Calculated properties

At the HSE06 on r2SCAN geometries level, an In atom (bonded to 5 O at 2.10 to 2.30 Å) in InGaZnO4 (amorphous, low density, 5.53 g/cm³) (defect-free, melt-quenched sample 7) (remark: such values missed their lab check, which had only other elements; a learned potential made the glass) shows a ¹¹⁵In nuclear quadrupole coupling constant (C_Q) of 141 MHz.

According to HSE06 on r2SCAN geometries, an In atom (bonded to 6 O; to 5 O without the defect; 1.95 Å from the defect) at an O vacancy (charge +2; the missing O was bonded to 2 In and 2 Zn; nearest metals In at 2.0 Å, Zn at 2.3 Å, Zn at 2.3 Å, In at 3.0 Å and Zn at 3.4 Å) in amorphous oxide with a metal composition of In:Ga:Zn = 3:1:1 (remark: such values missed their lab check, which had only other elements; a learned potential made the glass; includes a lasting rearrangement of the glass) has a ¹¹⁵In nuclear quadrupole coupling constant (C_Q) of -301 MHz.

At the HSE06 on r2SCAN geometries level, an In atom (bonded to 5 O at 2.07 to 2.18 Å) in In2O3 in the amorphous state (defect-free, melt-quenched sample 4) (remark: such values missed their lab check, which had only other elements; a learned potential made the glass) shows a ¹¹⁵In nuclear quadrupole coupling constant (C_Q) of 216 MHz.

According to LAK on r2SCAN geometries, an In atom (bonded to 5 O at 2.10 to 2.18 Å) (the 3rd highest in coupling of 3 such) in amorphous oxide with a metal composition of In:Ga:Zn = 10:1:1 (defect-free, melt-quenched sample 2) (remark: such values missed their lab check, which had only other elements; a learned potential made the glass) has a ¹¹⁵In nuclear quadrupole coupling constant (C_Q) of 158 MHz.